According to DD-PBE0 on HSE06 geometries, C on B's site next to O on N's site in BN (space group F-43m) (charge +1, spin 1/2, about C3v symmetry, nucleus: B with 4 N at 1.56 Å, 4.84 Å from the atom with the most spin, mean of 3 alike) has an isotropic ¹¹B hyperfine coupling a of 1.11 MHz, an axial ¹¹B hyperfine coupling b (A∥ = a + 2b) of 0.26 MHz, a quadrupole coupling eQVzz/h of ¹¹B of -0.09 MHz and a net spin on the atom (in its Voronoi cell) of 0.002 electrons.